Calculations on an orthorhombic NiSi(010) slab (Pmmn, no. 59) (6.5 Å thin film) with PBEsol yield a vacuum work function of 4.87 eV. In experiments on NiSi (Pnma), the work function is 4.82 eV.
With PBE+D3(BJ), we obtain for Zn substituting for Sb in BiSbTe3 (R3m) (1 in 7) a calculated largest energy gap near the Fermi level of 0.415 eV and a calculated energy gap between occupied and unoccupied states of 0.000 eV.
Calculations on CsNiCl3 (P63/mmc) with vdW-DF2 yield a highest spin moment of any atom of 1.428 μB. Experiment gives it an ordered moment of 1.04 μB (for Ni, neutron scattering).
Calculations on rhombohedral ordered MgSn0.5Ge0.5O3 (R3, no. 146) with PBE yield a calculated density of 5.130 g cm⁻³, an avg. NN distance rNN of 1.977 Å, a lattice parameter along the a axis of 5.181 Å, a c-axis length of 14.04 Å, an average distance from Sn to its 6 nearest neighbors of 2.094 Å and an average distance from Ge to its 6 nearest neighbors of 1.950 Å.
Calculations on tetragonal NaLuO2 (I4_1/amd, no. 141) with MACE-MPA-0 (machine-learned potential) yield an enthalpy of formation of -3.01 eV/atom.
Calculations on an isolated sheet of GeBi2Te4 (in-plane strain εxx = εyy = +3%) with HSE06@PBE (remark: doubtful: the step to a band edge, which was taken from another method's bands, may not hold here) yield an ionization potential (IP) of 4.99 eV.
With PBE, we obtain for a monoclinic ordered Sc0.5In0.5N(010) slab (C2/m, no. 12) (8.1 Å thin film) a vacuum work function of 4.19 eV.
Calculations on an alpha-NbPd3(100) slab (5.8 Å thin film) with r2SCAN (remark: doubtful: it includes the strain energy of another functional's geometry) yield a γ_surf of 2.26 J/m2.
Calculations on PdPtGe2 (Pmn21) with WC yield a density of states within about 0.4 eV of the Fermi energy of 0.280 states/eV per atom.
Calculations on a Pt_In center in hexagonal ordered In0.5Al0.5O (P6_3/mmc, no. 194) (1-in-8 replacement) with PBEsol yield a lattice parameter along the a axis of 2.886 Å, a c-axis length of 12.78 Å, a mean distance between the dopant and its 2 nearest neighbours of 2.103 Å and an atomic volume change ΔΩ/Ω0 of -1.591 %.
With LDA, we obtain for trigonal Cd3Mg2ZnTe6 (P31m, no. 157) a directional harmonic mean hole mass ⟨1/mh*⟩⁻¹ of 0.248 m₀.
Calculations on a (110) thin film of LaCu2In (around 7 Å in thickness) with revPBE yield a density of states within about 0.2 eV of the Fermi energy of 0.665 states/eV per atom.
Calculations on the (11-20) surface of MgZnO2 (P3m1) (8.2 Å film) with PBE yield an E_vac − E_CBM of 3.71 eV.
With r2SCAN, we obtain for a He_i^{0} center in TiO2-II (oxygen-rich, 24 atoms/cell) an E_form of 1.82 eV.
With rev-vdW-DF2, we obtain for the (110) surface of rock-salt ZrN (Fm-3m) (8.1 Å film) (remark: doubtful: it includes the strain energy of another functional's geometry) a γ_surf of 3.00 J/m2.
With r2SCAN, we obtain for an orthorhombic ordered Hf0.5Ti0.5Si2(010) slab (Amm2, no. 38) (7.2 Å thin film) a vacuum work function of 4.57 eV.